Within r²SCAN, Nb11RuSi24 in C222 is found to have a shear modulus of 149 GPa and a Young's modulus of 352 GPa.
Within r²SCAN+rVV10, tungsten nitride (WN2) in Fd-3m, No. 227 is found to have a bulk modulus of 132 GPa.